First-principles data

Task: estimate the Meep, on r²SCAN with the gap of HSE06 result for Ca4Pb3Ti3Ta5O24F3 [P1].
Answer: efficiency of a flat lens's zone at 365 nm 78 %

Task: estimate the Meep, on r²SCAN with the gap of HSE06 result for ordered Hf0.5Ti0.5O2 [C2/c].
Answer: efficiency of a flat lens's zone at 365 nm 79 %

Task: estimate the Meep, on r²SCAN with the gap of G0W0@r²SCAN result for Li2Ti4O9 [P-3c1] (gap: G0W0, wavelength: 365, pitch: 164, height: 292).
Answer: efficiency of a flat lens's zone at 365 nm 77 %